First-principles data

Within DFT (PBE), hexagonal ordered Si0.5Sn0.5 in P6_3mc, No. 186 is found to have a formation energy of 0.17 eV per atom. monoclinic Fe9MnPtPd in Pm, No. 6 was studied in DFT (PBEsol), where its formation energy equals 0.07 eV per atom. Within DFT (PBEsol), monoclinic ordered In0.75Ga0.25Sb in Cm, No. 8 is found to have a formation energy of -0.07 eV per atom. CaCdC2O6 in R-3 was studied in DFT-LDA, where its formation energy equals -2.03 eV per atom. Within r2SCAN meta-GGA, L12 Fe3Pd in Pm-3m, No. 221 (spins ferromagnetic) (remark: doubtful: it includes the strain energy of another functional's geometry) is found to have a formation energy of 0.01 eV per atom. Within PET-OMAD-S (machine-learned potential), GeBi2SeTe3 in Imm2 is found to have a formation energy of -0.11 eV per atom. trigonal HfMoC in P3m1, No. 156 was studied in SevenNet-l3i5 (machine-learned potential), where its formation energy equals -0.45 eV per atom. Within SevenNet-0 (machine-learned potential), Mo4Te3 in R-3m (remark: doubtful: it includes the strain energy of another functional's geometry) is found to have a formation energy of 0.30 eV per atom. Sn2HfZrO6 in P4/mmm was studied in DFT-LDA, where its formation energy equals -2.85 eV per atom. hexagonal VTiC2 in P-6m2, No. 187 was studied in DFT (PBEsol), where its formation energy equals -0.61 eV per atom. orthorhombic zirconium orthosilicate (ZrSiO4) in P2_12_12, No. 18 was studied in r2SCAN meta-GGA, where its formation energy equals -3.12 eV per atom. When ZrSiO4 (zircon, I41/amd) is measured, the formation enthalpy is -2033.4 kJ/mol. Within DFT (PBE), MoVS4 in P-6m2 (remark: doubtful: it includes the strain energy of another functional's geometry) is found to have a formation energy of -0.86 eV per atom. Within DFT-LDA, monoclinic ordered W0.25Mo0.75O3 in Pm, No. 6 (remark: doubtful: it includes the strain energy of another functional's geometry) is found to have a formation energy of -2.27 eV per atom. SnTi2SiO8 in Cmm2 was studied in SevenNet-0+D3(BJ) (machine-learned potential), where its formation energy equals -2.62 eV per atom. Within DFT (PBE), tetragonal Mn6OsPtN2 in P4/mmm, No. 123 (remark: doubtful) is found to have a formation energy of -0.26 eV per atom. orthorhombic TaTiMo2 in Cmm2, No. 35 was studied in DFT (PBE) (remark: doubtful: it includes the strain energy of another functional's geometry), where its formation energy equals -0.02 eV per atom.